When a Se-for-O substitution in bixbyite indium sesquioxide in #206 (neutral charge state) is calculated with r2SCAN + T-matrix and Boltzmann transport (remark: this method missed its lab check), the phonon thermal conductivity at room temperature and a defect density of 1 × 10¹⁷ cm⁻³ is 13.4 W/(m·K), the lattice component of the thermal conductivity at room temperature with 1 × 10¹⁸ defects per cm³ is 13.4 W/(m·K), the κ_lat(300 K) at a defect concentration of 1×10¹⁹ cm⁻³ is 13.0 W/(m·K), the κph (T = 300 K, N_def = 1 × 10²⁰ cm⁻³) is 10.7 W/(m·K) and the κph (T = 300 K, n_def = 1 × 10²¹ cm⁻³) is 6.34 W/(m·K).
We ran transition-state theory on rev-vdW-DF2//r2SCAN+rVV10 on the reaction O-H* + RuO4 → O* and (RuO4·H)* on amorphous MoO3 with 4.1 OH per nm² (a model of molybdenum's native oxide) (1.46 nm² cell, gas at 10 Pa) (remark: this method missed its lab check on sticking probabilities; a lower path may exist; one patch of a glass that a learned potential made; with estimated vibrations) and found that its log10 k_fwd (k_fwd in s⁻¹, adsorbed reactant) at 250 °C is 1.9.
When the gas-phase reaction SiHCl3 → SiHCl2 + Cl is calculated with RPBE//PBE0-D3(BJ) (remark: not checked against measurements), the enthalpy of reaction at 298 K is 416.9 kJ/mol.
When the reaction O-H* + HfCl4 → O-HfCl3* + HCl at a full inhibitor layer of methanesulfonic acid (bound by MeSO3H + OH* → CH3SO3* + H2O; 3.4 per nm²) on OH-terminated amorphous SiO₂ (4.1 OH nm⁻²) (1.45 nm² surface unit cell, gas-phase pressure of 10 Pa) is calculated with transition-state theory on rev-vdW-DF2//r2SCAN+rVV10 (remark: not checked against measurements; one patch of a glass that a learned potential made; the slab has a lower form; with estimated vibrations), the log10 of the site-normalized net reaction rate in s⁻¹ at 150 °C, with competing channels neglected is -8.8, the log10 of the site-normalized net reaction rate in s⁻¹ at 250 °C, with competing channels neglected is -7.3 and the log10 of the site-normalized net reaction rate in s⁻¹ at 350 °C, with competing channels neglected is -6.3.
We ran r2SCAN on r2SCAN+rVV10 geometries on a surface Hf atom (bonded to 5 F, and to F of the adsorbate; 0.1 Å above the adsorbate-free surface's top heavy atom) beside reacted F2 (split into 2 × F (on Hf)) on fluorinated (1̄11) facet of m-HfO₂ (θ_F = 18.3 nm⁻²) (at a coverage of 0.76/nm²) (remark: the surface is metastable, as it has a lower form; other products may be lower) and found that its net Bader charge of the hafnium atom in the ground state is 2.79 e and its Q_Bader of Hf (final state, incl. core-hole charge) is 3.06 e.
We ran HSE06 band edges on the r2SCAN+rVV10 line-up on a shorted capacitor with tetragonal (P42/nmc) Hf₀.₅Zr₀.₅O₂(100) meeting the terminal Ti plane of TiN(111) at both interfaces (8 cation planes thick, ordered alloy, clamped to the polar phase's lattice, pseudocubic indices, fourfold axis in the plane along the polar phase's long axis, rock-salt TiN strained to fit the film, abrupt single-domain model) (remark: this method missed its lab check) and found that its electron barrier height averaged over both interfaces is 1.05 eV and its hole barrier height averaged over both interfaces is 4.94 eV.
We ran r2SCAN+rVV10 on Rh_4 on clean NiAl(110) (best structure from the search, no reaction with the substrate) (remark: this method missed its lab check; a larger cell may hold a lower, longer shape) and found that its binding energy per atom relative to isolated adatoms (positive = bound) is 0.33 eV, its detachment energy of one atom to an isolated adatom is 0.40 eV, its energy per atom above the bulk-metal reference is 0.85 eV, its binding energy per atom relative to free atoms (positive = bound) is 4.94 eV and its ΔE of fission into supported clusters of size 2 and 2 is 0.64 eV.
We ran r2SCAN+rVV10//rev-vdW-DF2 on N/Ir(111) adlayer system with atomic N (slab area 1.03 × 10⁻¹⁴ cm² per cell) and found that its ΔEf per adsorbate at 1.0 nm^-2 vs. N₂(g), mean is -0.47 eV, its ΔEf per adsorbate at 3.9 nm^-2 vs. N₂(g), mean is -0.34 eV, its ΔEf per adsorbate at 5.8 nm^-2 vs. N₂(g), mean is -0.15 eV, its ΔEf per adsorbate at 7.8 nm^-2 vs. N₂(g), mean is 0.07 eV, its ΔEf per adsorbate at 9.7 nm^-2 vs. N₂(g), mean is 0.29 eV and its ΔEf per adsorbate at 11.6 nm^-2 vs. N₂(g), mean is 0.48 eV.
We ran ωB97M-V//r2SCAN+rVV10 on the reaction N2(g) → N2* (addition to dangling bonds; one N atom bonds to each site) at two neighbouring atoms of a step's edge (bare Si and bare Si) on otherwise H-covered 4H-SiC(000-1) with bilayer steps (2.62 nm² cell) (remark: r2SCAN+rVV10 missed its lab check on barriers; a spin crossing wasn't calculated; its electronic state is in doubt) and found that its transition-state energy relative to the adsorbed state is 0.36 eV, its reverse activation barrier Ea(rev) is 0.91 eV and its overall barrier height, largest energy difference between any state and a later, higher one is 0.36 eV.
We ran CCSD(T)//ωB97X-D3(BJ) on the gas-phase ion-pair process e⁻ + H₃PO₄ → PO(OH)₂⁺ + OH⁻ + e⁻ (parent molecule: phosphoric acid) (remark: not checked against measurements) and found that its minimum energy thermochemically required for the reaction at 0 K is 11.48 eV.
We ran ωB97M-V//ωB97X-D3(BJ) on H-atom loss on electron ionization of gaseous SiH(NCO) (products: Si(NCO)⁺ + H + 2 e⁻) (remark: not checked against measurements) and found that its minimum energy thermochemically required for the reaction at 0 K is 9.86 eV.
We ran ωB97M-V//ωB97X-D3(BJ) on gaseous C2H5F (name: fluoroethane) (remark: unsure, as CCSD(T) disagrees) and found that its vertical ionization energy is 12.26 eV.
We ran B2GP-PLYP-D3(BJ)//ωB97X-D3(BJ) on fragmentation of a free BS molecule into the B⁻ anion and atomic sulfur upon electron capture (remark: not checked against measurements) and found that its minimum energy thermochemically required for the reaction at 0 K is 5.50 eV.
We ran RPBE//rev-vdW-DF2 on the decomposition of chemisorbed or physisorbed AlClI₃ to surface-bound AlClI₂ and I on Al/Rh-terminated RhAl(110) (remark: this method puts whole depositions too far uphill; a pose with a barely broken bond is lower) and found that its surface reaction energy ΔE, each adsorbate in its own cell is -0.68 eV.
We ran HSE06+D3(BJ) on the sulfur vacancy near the interface between hexagonal BN and monolayer MoS₂ (1.5 Å from interface 2 on the monolayer MoS₂ side, 3-fold Mo-coordinated site) (remark: one site in one model) and found that its total spin moment in charge state +1 is 1 μB, its shortest Mo-Mo distance across the vacancy in charge state +1 is 3.18 angstrom and its peak single-atom spin from Hirshfeld population analysis, on Mo, in the +1 charge state is 0.22 μB.
When anatase-type TiO₂ with Sn occupying 5 of the Ti sites in 8 formula units (stress-free P2 structure, one SQS configuration, indexed on the ideal anatase cell with a ≤ b, 0 K single-domain value at constant strain) is calculated with r2SCAN+rVV10 with PBEsol's Born charges and ε∞ (remark: this method missed its lab check), the mean static dielectric constant ε0 is 14.9, the static dielectric constant along a is 15.9, the static permittivity in the b direction is 15.9 and the static dielectric tensor component εcc is 13.0.